Crystal	Space group	Case	Method	Remark	Result	experiment
WGeSi2O8	P3m1	-	PET-OMAD-S (machine-learned potential)	-	lowest optical phonon at the zone centre (negative if imaginary) -149.3 cm⁻¹	-
wurtzite aluminum phosphide	-	-	DFT (PBEsol)	-	bulk modulus 87 GPa	AlP (F-43m): bulk modulus 95 GPa
ordered GeS₀.₂₅Se₀.₅Te₀.₂₅	Pm	biaxial ε_∥ = -0.5%, (001) plane	rev-vdW-DF2	-	energy relative to the unstrained cell 0.426 meV/atom; mean in-plane stress, positive in tension -0.474 GPa	-
chalcopyrite copper gallium telluride	I4̄2d	-	rSCAN	-	volume 27.2 Å³/atom	-
AsN (arsenic nitride)	Cmc2₁	-	rev-vdW-DF2	-	bulk modulus 40 GPa	-
Sc₄AsN₃	Cm	-	PET-MAD-S 1.6 (machine-learned potential)	without LO-TO splitting	highest zone-center phonon frequency 591 cm-1	-
MnCoPd₂	Pmmm	under uniaxial strain of +0.5% in the [001] direction	WC	-	theoretical band gap 0.00 eV	-
rutile GeO2	P42/mnm	+2% biaxial strain in the (001) plane	GW (G₀W₀@PBE)	-	theoretical band gap 2.57 eV	unstrained GeO2 (rutile, P42/mnm): band gap 4.68 eV